DFT results

r²SCAN+rVV10 on r²SCAN geometries run on rearranged form of amorphous Si3N4 with NH2 and NH, one impact of a neutral 5 eV Cl atom, incident along the normal, on a line that passes 1.12 Å from N 4.2 Å below the top and 0.41 Å from Si 5.2 Å below the top, slab at 0 K, at the moment of the greatest force on the projectile (remark: not checked against measurements; one trajectory, not a mean; a learned potential made the glass) finished: potential energy referenced to the undisturbed surface and a distant projectile = 2.23 eV
RPBE on r²SCAN geometries run on Si(111), with one OH on each top Si atom, one impact of a neutral 25 eV Ar atom, incident along the normal, aimed at a point 0.1 Å from the highest Si atom, on a line that passes 0.70 Å from H 2.1 Å above the top and 0.18 Å from O 1.7 Å above the top, slab at 0 K, at the moment of the greatest force on the projectile (remark: not checked against measurements; one trajectory, not a mean) finished: potential energy referenced to the undisturbed surface and a distant projectile = 11.27 eV
RPBE on r²SCAN geometries run on clean monoclinic HfO₂(1̄11) surface, one impact of a neutral 50 eV Ar atom, incident at 55° from the normal, on a line that passes 1.49 Å from O 0.6 Å below the top and 0.70 Å from Hf 0.9 Å below the top, slab at 0 K, at the moment of the greatest force on the projectile (remark: not checked against measurements; one trajectory, not a mean) finished: potential energy referenced to the undisturbed surface and a distant projectile = 27.38 eV